Computed values

## OH-terminated α-quartz SiO<sub>2</sub>(0001) with 9.7 OH nm⁻² as geminal silanols, C atom (in C12H33HfN4; bonded to 3 H and N; 2.3 Å above the adsorbate-free surface's top heavy atom; one of 2 alike) of reacted Hf(NEtMe)4 (turned into C12H33HfN4 (with H from the slab, on O)), coverage 0.70 per nm²
PBEsol ΔSCF on r2SCAN+rVV10 geometries results
remark: not checked against measurements; other products may be lower
core-level shift of C 1s, referenced to C bonded to 3 H and N in isolated Hf(NEtMe)4, mean of 4 such atoms: -0.01 eV